DFT results

r2SCAN predicts that the Rb8Ta6O19(01-12) surface (#148) has a γ_surf of 0.24 J/m2.
r2SCAN+U+rVV10 predicts that the beta-chromium orthophosphate(011) surface (#63) has a γ_surf of 1.46 J/m2.
r2SCAN predicts that the ZnAlSbTe(102) surface (#25) (remark: may be polar) has a γ_surf of 0.56 J/m2.
r2SCAN+rVV10 gives the m-lithium zirconium oxide(110) surface a γ_surf of 1.17 J/m2.
r2SCAN predicts that the (001) surface of La17TmSc6O36 (P1) (remark: may be polar) has a γ_surf of 1.22 J/m2.
r2SCAN gives the ScPtSn(11-22) surface (#190) a γ_surf of 1.15 J/m2.
r2SCAN gives the Nb2Mn3Co(10-12) surface (#194) a γ_surf of 2.57 J/m2.
r2SCAN gives the LiBa16Cu31O32(010) surface (#12) a γ_surf of 0.67 J/m2.
PBEsol predicts that the Y2PtGe(012) surface (#11) has a γ_surf of 1.15 J/m2.
r2SCAN predicts that the (103) surface of Ni15Zn4Ge (P4/mmm) has a γ_surf of 2.30 J/m2.
r2SCAN gives the (30-1) surface of Lu11HfSb3SiO28 (C2/m) a γ_surf of 1.12 J/m2.
r2SCAN predicts that the Y2Sc3Pd4Si6(001) surface (#71) has a γ_surf of 1.58 J/m2.
r2SCAN gives the ScCo2GeC(110) surface (#63) (spin polarisation off) a γ_surf of 2.11 J/m2.
r2SCAN gives the (11-1) surface of SrCaYRuO6 (Pc) a γ_surf of 1.21 J/m2.
r2SCAN predicts that the Bi3TaO7(110) surface (#20) has a γ_surf of 0.54 J/m2.
r2SCAN predicts that the PrAsO3(001) surface (#11) has a γ_surf of 0.61 J/m2.